Computed values

| crystal | symmetry | system | functional | remark | result |
|---|---|---|---|---|---|
| Ba₅Sr₂ | R-3m, no. 166 | (11-20)-oriented surface, 3.4 Å film | PBEsol | - | work function 2.36 eV |
| V₂MoO₆ | P4₂/mnm, no. 136 | (100)-oriented surface, 9.3 Å film | r2SCAN | - | mean distance to the nearest neighbour 1.852 Å; distance between the film's outermost nuclei 9.137 Å; shortest distance between two atoms 1.784 Å |
| Sn₃Ge₂Se₁₀ | C2/m, no. 12 | atomically thin sheet, 1 layer | HSE12 | - | calculated smallest direct gap 1.161 eV |
| Nb₃Ni₂ | I4/mmm, no. 139 | (110)-oriented surface, 6.8 Å film | AM05 | - | work function 3.94 eV |
| Ir2Rh | P-3m1 | (10-11) surface, 11.0 Å film | PBEsol | - | work function 5.35 eV |
| Ti₃Sn | Pm-3m, no. 221 | As replacing Sn (As_Sn), 1 in 8 | PBEsol | - | density of states within about 0.4 eV of the Fermi level 1.399 states/eV per atom |
| BaSr₃S₄ | P4/mmm, no. 123 | (110)-oriented surface, 15.2 Å film | PBEsol+D3(BJ) | - | ionization energy 4.05 eV |
| TiTa₂NbC₄ | I-4m2, no. 119 | (100)-oriented surface, 4.4 Å film | r2SCAN | - | mean distance to the nearest neighbour 2.132 Å; distance between the film's outermost nuclei 2.344 Å; shortest distance between two atoms 2.084 Å |
| SrCuO2 | Cmcm | Sc substituting for Sr, 1 in 8 | r2SCAN | - | density of states within about 0.4 eV of the Fermi level 0.219 states/eV per atom |
| Al3GaPAs2Sb | P1 | - | SCAN | doubtful | electron effective mass 0.21 electron masses |
| Zr₃Ga₅ | Cmcm, no. 63 | Hg replacing Ga (Hg_Ga) (site 1 of 3), 1 in 20 | r2SCAN | - | density of states within about 0.4 eV of the Fermi level 0.367 states/eV per atom |
| In₃AlN₄ | Pc, no. 7 | neutral N monovacancy (V_N) (site 3 of 4), 32-atom cell, from the pure elements | r2SCAN+rVV10 | - | formation energy 2.83 eV |
| PtPd₂Te₃Se₃ | - | atomically thin sheet | PBEsol | - | calculated widest gap near the Fermi level 0.612 eV; calculated gap between filled and empty levels 0.612 eV |
| Zr₃CuAl₃Si₂ | P-62m, no. 189 | (10-10)-oriented surface, 11.6 Å film | HSE06 | doubtful: it includes the strain energy of another functional's geometry | surface energy 1.85 J/m² |
| HfRhSi | Pnma | (001) surface, 11.1 Å film | HSE06 | doubtful: it includes the strain energy of another functional's geometry | surface energy 2.69 J/m² |
| MgCd2Se3 | Imm2 | (010) surface, 6.4 Å film | HSE06 | - | mean distance to the nearest neighbour 2.582 Å; distance between the film's outermost nuclei 4.475 Å; shortest distance between two atoms 2.576 Å |
| CdGaSbTe | R3m, no. 160 | (11-20)-oriented surface, 8.8 Å film | r2SCAN | - | surface energy 0.36 J/m² |
| AuBiTe | P213 | (001) surface, 6.9 Å film | HSE12s | doubtful: it includes the strain energy of another functional's geometry | surface energy 0.18 J/m² |
| Mg₄Pt₂Ga₃ | C2/m, no. 12 | (100)-oriented surface, 13.6 Å film | r2SCAN+D3(BJ)-ATM | - | work function 3.13 eV |
| HfZr2S3Te3 | P1 | Se substituting for S (next to 2 Hf and 1 Zr), 1 in 12 | MS1 | - | density of states within about 0.4 eV of the Fermi level 0.178 states/eV per atom |
| Ti₅Ru₆Al | Immm, no. 71 | (001)-oriented surface, 6.4 Å film | r2SCAN | - | work function 4.78 eV |
| Ti4ZnAl11 | P4mm | Cd substituting for Al (site 4 of 7), 4.55% Cd | r2SCAN | - | lattice constant a 3.894 Å; lattice constant c 16.52 Å; mean distance from the doped site to its 12 nearest neighbours 2.824 Å; change in volume per atom 1.076 % |
| MgScCu₂ | Fm-3m, no. 225 | (110)-oriented surface, 4.5 Å film | optB88-vdW | - | work function 3.13 eV |
| Mo₂RuAl₅ | P4/mmm, no. 123 | neutral Ru monovacancy (V_Ru), 32-atom cell | vdW-DF-cx | - | density of states within about 0.4 eV of the Fermi level 0.662 states/eV per atom |